Simulation summary

rammelsbergite (NiAs2) (Pnnm) | GGA-PBEsol | d_max from Ni to its first coordination shell: 2.374 angstrom
Fe3PtNi8 (Pmmm), -1.5% biaxial strain in the (100) plane | GGA-PBEsol | d_max from Ni to its first coordination shell: 2.583 angstrom | perpendicular strain ε⊥ along the (100) normal: 1.717 %
monoclinic Ni3PtSi4 (Pm), -0.8% biaxial strain in the (001) plane | GGA-PBEsol | d_max from Ni to its first coordination shell: 2.831 angstrom | perpendicular strain ε⊥ along the (001) normal: 0.845 %
monoclinic Ni2Pd (C2/c), +0.8% biaxial strain in the (010) plane | GGA-PBEsol | d_max from Ni to its first coordination shell: 2.625 angstrom | perpendicular strain ε⊥ along the (010) normal: -0.666 %
orthorhombic CoHf2Ni3Si4 (C222), +0.75% biaxial strain in the (001) plane | GGA-PBE | d_max from Ni to its first coordination shell: 2.278 angstrom | perpendicular strain ε⊥ along the (001) normal: -0.605 %
monoclinic Ge2NiRu (P21/m), -1.2% biaxial strain in the (001) plane | GGA-PBEsol | d_max from Ni to its first coordination shell: 2.571 angstrom | perpendicular strain ε⊥ along the (001) normal: 1.346 %
monoclinic Ni3Sn4 (C2/m), +0.8% biaxial strain in the (010) plane | GGA-PBEsol | d_max from Ni to its first coordination shell: 2.754 angstrom | perpendicular strain ε⊥ along the (010) normal: -0.802 %
orthorhombic NiPtSi2 (Pmn21), +1.5% uniaxial strain along [010] | GGA-PBEsol | d_max from Ni to its first coordination shell: 2.827 angstrom | mean strain normal to the load axis: -0.495 %